We ran PBEsol (partly with r²SCAN force constants) + T-matrix and Boltzmann transport on a vacancy on As's site in zinc-blende GaAs [F-43m] (charge +3, no free-carrier scattering) (remark: the same calculation in r2SCAN missed its lab check on dopants that give free carriers; the defect's scattering is probably a little low; a lower structure may have been missed; this charge state may not be the stable one) and found that its lattice thermal conductivity at 300 K (1e17 defects/cm³) is 35.8 W/(m K), its lattice thermal conductivity at 300 K (1e18 defects/cm³) is 34.7 W/(m K), its lattice thermal conductivity at 300 K (1e19 defects/cm³) is 27.8 W/(m K), its lattice thermal conductivity at 300 K (1e20 defects/cm³) is 13.8 W/(m K) and its lattice thermal conductivity at 300 K (1e21 defects/cm³) is 4.76 W/(m K).
We ran DD-RSH-CAM on a platinum interstitial defect (Ptᵢ) in α-Si₃N₄ and found that its distance from the Pt atom to its nearest neighbour, N (charge +3) is 2.11 Å, its distance from the Pt atom to its nearest neighbour, N (charge +2) is 2.12 Å, its distance from the Pt atom to its nearest neighbour, N (charge +1) is 2.19 Å, its distance from the Pt atom to its nearest neighbour, N (charge 0) is 2.16 Å, its distance from the Pt atom to its nearest neighbour, Si (charge -2) is 2.33 Å and its distance from the Pt atom to its nearest neighbour, Si (charge -4) is 2.35 Å.